* ordered Al0.75Ga0.25O (C2), +2% (001) biaxial strain, out-of-plane dimension fixed: DFT-HSE06 average nearest-neighbor distance ⟨dNN⟩ 1.900 Å, distance from aluminum to the closest atom in its first coordination shell 1.858 Å, maximum first-shell bond length around aluminum 2.040 Å
* Ca2Co3Cd (R-3m), spins up-up-down: DFT-PBEsol average nearest-neighbor distance ⟨dNN⟩ 2.718 Å